Calculated properties

According to r²SCAN, a vacancy of Zn next to interstitial H in InGaZnO4 in P2/m (Ga and Zn ordered in rows, charge -1, atom: Ga with 5 O at 1.87 to 2.02 Å, 3.1 Å from the defect) has a ground-state q_Bader(Ga) of 1.93 e and a defect-induced change in the Bader charge on gallium of 0.00 e.